Computed values

## MgZr3O (magnesium zirconium oxide) (Cmcm)
DFT-PBEsol results
magnetic moment per atom: 0.00 μB per atom

## naldrettite (Pd2Sb)
r2SCAN+rVV10 results
magnetic moment per atom: 0.00 μB per atom

## Ca5CePd6 intermetallic (Cmmm)
DFT-r2SCAN results
magnetic moment per atom: 0.07 μB per atom

## Zn5Al7 intermetallic (P-3m1)
DFT-r2SCAN results
magnetic moment per atom: 0.00 μB per atom

## rhombohedral CrBr3
r2SCAN+rVV10 results
magnetic moment per atom: 0.75 μB per atom
experimental value: saturation moment per atom 0.75 μB (BiI3 type, saturation magnetization, easy axis c)

## LiUO5B (P21/c)
r2SCAN+rVV10 results
magnetic moment per atom: 0.00 μB per atom

## Ga8PdGe3Br32 (C2/m)
rev-vdW-DF2 results
magnetic moment per atom: 0.00 μB per atom

## Zr6AuBi2 intermetallic (P-62m)
DFT-r2SCAN results
magnetic moment per atom: 0.00 μB per atom

## BaRh2Zn3 (P6/mmm)
r2SCAN+rVV10 results
magnetic moment per atom: 0.00 μB per atom

## Hf6InN (hafnium indium nitride) (R-3)
DFT-r2SCAN results
magnetic moment per atom: 0.00 μB per atom

## Fe31Pd32Cu intermetallic (I4/mmm)
DFT-r2SCAN results
magnetic moment per atom: 1.71 μB per atom

## MgHf2Al5 intermetallic (Pbam)
DFT-r2SCAN results
magnetic moment per atom: 0.00 μB per atom